DFT results

In4GaP3As2 [R3m, rhombohedral], +3% uniaxial strain parallel to [11-20] by r2SCAN+D3(BJ)-ATM+SOC → calculated smallest direct gap 0.175 eV
Sr4Pd4Sb3As [Imm2, orthorhombic] by r2SCAN → mean distance from As to its 3 nearest neighbours 2.509 Å
CaZr2Pt2 [I4/mmm] by rVV10 → formation energy -0.8 eV/atom
NaAlS2 [C2/c, monoclinic] by MVS → hole mass (harmonic mean over directions) 1.890 m_e
PbAt2 [P6_3mc, hexagonal], uniaxial strain ∥ [11-20]: +2.4%, transverse dimensions constant by LDA (remark: without LO-TO splitting) → highest zone-center phonon 112 cm-1
Ba3Mg2Cu2As4 [P-3m1] by WC → calculated smallest direct gap 0.649 eV
SrAg2Al3 [P6/mmm, hexagonal] by PBEsol → bulk modulus 77 GPa
RbKAuSb [P21/m], on the lattice of RbKAuAs by r2SCAN (remark: doubtful) → mean electronic relative permittivity 7.110, long-wavelength refractive index (mean over directions) 2.666
LiBeP [P-6m2, hexagonal] by PET-OMat-S (machine-learned potential) (remark: doubtful: it relaxed to a cell whose proportions differ from the given one's by over 8%) → formation energy 0.2 eV/atom
ZrTiAs [I4/mmm, tetragonal] by HSE06 → lowest optical phonon at the zone centre (negative if imaginary) 118.7 cm⁻¹
Ag2S [P2_12_12_1, orthorhombic] by r2SCAN (remark: without LO-TO splitting) → highest zone-center phonon 244 cm-1
CuHg2AlSe2S2 [Fmm2] by TM (remark: doubtful: the gap is so narrow that the bands may be inverted) → hole mass (harmonic mean over directions) 0.147 m_e